Ta₃NbN₄ in C2 (sheared by +3.38% between the [010] and [100] axes) was studied in rev-vdW-DF2 (remark: doubtful), where its electron effective mass equals 0.64 m_e.
Bi₃SbS₃Te₃ in R3m (uniaxial strain ε = -1% along [1-100]) was studied in PBE+D3(BJ), where its electron effective mass equals 0.33 m_e.
Experimentally, unstrained WO3 (P21/c) has an electron mass of 0.9 m_e (298 K, approximate value). WO₃ in Cmcm ([001] axis strained by +3.6%, remaining dimensions unchanged) was studied in DFT-r2SCAN, where its electron effective mass equals 0.35 m_e.
Ba₂ScTaO₆ in P4/mmm (-1.2% equibiaxial strain in (001)) was studied in DFT-PBEsol (remark: doubtful), where its electron effective mass equals 0.44 m_e.
ZnInAlO₄ in Imma ([010] axis strained by -4.5%, remaining dimensions unchanged) was studied in PBEsol+D3(BJ), where its electron effective mass equals 0.27 m_e.
Within DFT-PBEsol, Th₂N₂BrCl in P2₁/m is found to have an electron effective mass of 0.64 m_e.
BaO₆BrCl in Cc (+0.8% equibiaxial strain in (010)) was studied in DFT-PBEsol (remark: doubtful), where its electron effective mass equals 1.76 m_e.
Within DFT-r2SCAN, AsB₃O₆ in C2 (uniaxial strain ε = +3% along [001]) is found to have an electron effective mass of 1.35 m_e.
MgGeN₂ in P2₁/c (+2% biaxial strain in (010), no Poisson relaxation) was studied in DFT-PBE, where its electron effective mass equals 0.21 m_e.
InNbO₄ in Cmmm (with the lattice vectors of BiNbO₄) was studied in DFT-PBEsol, where its electron effective mass equals 0.42 m_e.
PbZnSeTe in R3m was studied in DFT-PBEsol, where its electron effective mass equals 0.42 m_e.
Within DFT-PBEsol, HfWO5 in Cm (+1% biaxial strain in the (100) plane) (remark: doubtful) is found to have an electron effective mass of 0.75 m_e.
Within DFT-PBEsol, TaNbO₅ in P2/m (-0.75% equibiaxial strain in (001)) (remark: doubtful) is found to have an electron effective mass of 0.50 m_e.
Within DFT-PBEsol, Li₈SnO₆ in R-3 is found to have an electron effective mass of 0.61 m_e.
alpha-AlH₃ (-2.4% biaxial strain in (0001), no Poisson relaxation) was studied in PW91, where its electron effective mass equals 0.32 m_e.
Within rev-vdW-DF2, HfZrO4 in P-4m2 (at 4 GPa) is found to have an electron effective mass of 0.87 m_e.
Within DFT-PBE, Li₂ZnTiH₈ in P-1 (uniaxial strain ε = +1.5% along [001]) is found to have an electron effective mass of 1.41 m_e.
Rb₂TaNbO₆ in Pmm2 was studied in DFT-r2SCAN, where its electron effective mass equals 0.57 m_e.
LiLu₄AlSe₈ in F-43m (+2.4% equibiaxial strain in (110)) was studied in revTPSS, where its electron effective mass equals 0.28 m_e.
Within DFT (LDA), Pb₂SnTiO₆ in R3m (uniaxial strain ε = +0.8% along [0001]) is found to have an electron effective mass of 0.96 m_e.
Zn₂GaAl₃O₈ in Cm (uniaxial strain ε = +1% along [010]) was studied in DFT (LDA), where its electron effective mass equals 0.30 m_e.
Within DFT-PBE, Mg₂SnGeO₆ in R3 is found to have an electron effective mass of 0.31 m_e.
Within BLYP, CsPt2S3 in R-3m is found to have an electron effective mass of 0.65 m_e.
Within DFT-PBEsol, Zr₃HfO₈ in Pmm2 (uniaxial strain ε = +2% along [001]) is found to have an electron effective mass of 0.83 m_e.
Within DFT-PBEsol, SnGeC₂ in Cm (remark: doubtful) is found to have an electron effective mass of 0.19 m_e.
Within DFT-PBEsol, KRbO₈I₂ in R-3m is found to have an electron effective mass of 0.79 m_e.
α-LiAlO₂ in R-3m (+0.75% equibiaxial strain in (0001)) was studied in PBEsol+D3(BJ), where its electron effective mass equals 0.51 m_e.
Within DFT-PBE, SiGe in Pmm2 (+1.5% biaxial strain in the (001) plane) is found to have an electron effective mass of 0.11 m_e.
Within PBE+D3(BJ), Al₄TeSe₂S in P3m1 ([1-100] axis strained by +1.6%, remaining dimensions unchanged) is found to have an electron effective mass of 0.45 m_e.
Within DFT-r2SCAN, GeSn₂N₄ in P2₁/m (uniaxial strain ε = -1.5% along [001]) is found to have an electron effective mass of 0.15 m_e.
Within GFN1-xTB (tight binding), ZrSnPt2S8 in C2/m is found to have an electron effective mass of 0.52 m_e.
Within LAK, monoclinic CsH₂PO₄ in P2₁/m is found to have an electron effective mass of 0.46 m_e.